Calculated properties

Cs2ScI5 (P4/mmm), +1.5% axial strain in the [001] direction; DSH; computed band gap Eg: 4.65 eV
Hf4Ag3Au5 (I4mm), same cell size and shape as Ti4Ag3Au5; r²SCAN; average nearest-neighbor distance ⟨dNN⟩: 2.803 angstrom; average distance from the Hf site to its 12 nearest neighbors: 2.962 angstrom
BeHg3Te3S (R3m); HSE06; computed smallest valence-to-conduction band gap at the same k-point: 0.969 eV; harmonic mean of the directional hole effective masses: 0.188 mₑ
Sc2TaMn2 (Cmmm); MACE-MPA-0 (machine-learned potential) (remark: without LO-TO splitting); ω_max(Γ): 238 cm-1